Formula & Space group & Case & Functional & Remark & Result \\
\hline
monoclinic hafnium(IV) oxide & P2_1/c & S_O-H_i associate, on the O site with 3 Hf neighbours at a mean 2.08 Å, net spin 0 μB at charge +3 and 1 μB at charge +2 & r2SCAN & it has rearranged away from the named sites; one charge is never the lowest (negative U) & mass-weighted atomic displacement between the relaxed +3 and +2 charge states 4.15 amu^½ Å; maximum atomic displacement between charge states +3 and +2 0.48 Å \\
alpha-germanium & - & Bi_Ge-P_Ge associate, net spin 1 μB at charge +1 and 0 μB at charge 0 & r2SCAN & one charge is never the lowest (negative U); it has rearranged away from the named sites & mass-weighted atomic displacement between the relaxed +1 and 0 charge states 6.67 amu^½ Å; maximum atomic displacement between charge states +1 and 0 0.79 Å \\